Computed values

When Mg1 O4 Zn3 (space group Amm2, orthorhombic) (uniaxial [010] strain of -0.8%) is calculated with PBEsol, the E_strained − E_unstrained is 0.300 meV per atom and the applied uniaxial stress (σ > 0 for tension) is -0.915 GPa.
We ran PBE+D3(BJ) on Bi2 Sb1 Se3 (space group P3m1, trigonal) ((0001) in-plane biaxial strain of +1%) and found that its E_strained − E_unstrained is 1.392 meV per atom and its direction-averaged in-plane stress σip (positive for tension) is 0.787 GPa.
When Ag2 Bi1 O3 (space group Pc, monoclinic) (shear strain of +3.38% between the [100] and [010] directions) is calculated with MACE-MPA-0 (machine-learned potential), the E_strained − E_unstrained is 0.806 meV per atom and the shear stress component is 0.494 GPa.
When Ga4 Na9 (space group Cmcm, orthorhombic) ((001) in-plane biaxial strain of -3%) is calculated with r2SCAN (remark: doubtful), the E_strained − E_unstrained is 7.565 meV per atom.